DFT results

* BaSrRhGe (space group R3m), Hf substituting for Sr, 1 in 7: rev-vdW-DF2 (remark: doubtful: it includes the strain energy of another functional's geometry) substitution energy E_sub 0.60 eV
* 1T-TiS2, Re_Ti center, 1 of 9 replaced: r²SCAN (remark: doubtful: it includes the strain energy of another functional's geometry) substitution energy E_sub 4.02 eV
* RbCN5O2 (space group P1, triclinic), Na_Rb center, 1 of 4 replaced: HSE (remark: doubtful: it includes the strain energy of another functional's geometry) substitution energy E_sub 0.67 eV
* V4C2PS (space group P-6m2, hexagonal), B_C center, 1 of 8 replaced: BEEF-vdW substitution energy E_sub 0.05 eV
* PdIn (space group Pm-3m), Ta substituting for In, 1 in 16: SevenNet-l3i5 (machine-learned potential) substitution energy E_sub 1.02 eV
* In5AlN5As (space group P1, triclinic), Ga_In center (site 3 of 5), 1 of 10 replaced: GGA-PBEsol substitution energy E_sub -0.21 eV
* Ta4W3Ir (space group Pmmm, orthorhombic), Ti_Ta center (next to 2 Ir and 6 W), 1 of 16 replaced: HSE substitution energy E_sub 0.05 eV
* CdHgSe2 (space group P1, triclinic), Al_Hg center (site 1 of 2), 1 of 8 replaced: HSE substitution energy E_sub -0.85 eV